Calculated properties

According to LDA, Mn$_2$AlAu in P4/mmm (remark: doubtful) has a magnetocrystalline anisotropy energy (MAE, easy axis positive) of 0.316 meV/atom and a magnetocrystalline anisotropy energy density (positive for an easy axis) of 3.788 MJ/m³.

According to PBEsol, Fe$_2$PtCoNi$_4$ in P4/mmm (remark: doubtful) has a magnetocrystalline anisotropy energy (MAE, easy axis positive) of -0.142 meV/atom and a magnetocrystalline anisotropy energy density (positive for an easy axis) of -2.023 MJ/m³.

At the PBEsol level, RhCo2Ni in Pmm2 (+0.75% biaxial strain in the (001) plane) (remark: doubtful: the differences between the cells may be largely numerical noise or rounding) shows a magnetocrystalline anisotropy energy (MAE, easy axis positive) of -0.017 meV/atom and a magnetocrystalline anisotropy energy density (positive for an easy axis) of -0.233 MJ/m³.

At the PBEsol level, PtCo$_3$ in Pm$\bar{3}$m (-0.8% (110) biaxial strain) (remark: doubtful) shows a magnetocrystalline anisotropy energy (MAE, easy axis positive) of 0.048 meV/atom and a magnetocrystalline anisotropy energy density (positive for an easy axis) of 0.666 MJ/m³. Experimentally, unstrained PtCo3 (phase not stated) has a magnetic anisotropy constant of 2 MJ/m³ (K1).

According to PBEsol, VFeCoRh in Pmmm (remark: doubtful) has a magnetocrystalline anisotropy energy (MAE, easy axis positive) of -0.018 meV/atom.

At the LDA level, CoPt7 in Fm-3m (-2% biaxial strain in the (001) plane) (remark: doubtful) shows a magnetocrystalline anisotropy energy (MAE, easy axis positive) of 0.004 meV/atom and a magnetocrystalline anisotropy energy density (positive for an easy axis) of 0.046 MJ/m³.

According to PBEsol, FePt$_3$ in I4/mmm (remark: doubtful) has a magnetocrystalline anisotropy energy (MAE, easy axis positive) of -0.139 meV/atom and a magnetocrystalline anisotropy energy density (positive for an easy axis) of -1.551 MJ/m³. Experiment gives FePt3 (chemically disordered, Fm-3m) a magnetic anisotropy constant of 0.006 MJ/m³ (film, uniaxial Ku, disordered by ion irradiation).

At the PBEsol level, Au1 Cr1 Fe2 N1 in P4/mmm (remark: doubtful) shows a magnetocrystalline anisotropy energy (MAE, easy axis positive) of -0.155 meV/atom and a magnetocrystalline anisotropy energy density (positive for an easy axis) of -2.199 MJ/m³.